compound, case, functional, remark, ETS − EIS [eV], "Ea,overall (largest rise from any state to a later one, incl. desorption) [eV]"
a-SiO2 with 4.1 OH/nm², "etch step (*O)SiF3 + HF(g) + NH3(g) → *OH + NH3(g) + SiF4(g) (HF breaking the last Si-O back bond, with NH3 as the proton's relay; once the site has reacted with 2 HF), site with one Si atom initially bonded to three F (1.57, 1.57, 1.57 Å) and one O (1.59 Å), 1.45 nm² surface cell", ωB97M-V//r²SCAN+rVV10, "r2SCAN+rVV10 missed its lab check on barriers; a higher saddle may lie on the way; a lower path may exist; one patch of a glass that a learned potential made; one site of one small amorphous model; the saddle covers only a later part of the step; the saddle may be that of another motion; the surface is metastable, as it has a lower form", 0.97, 1.76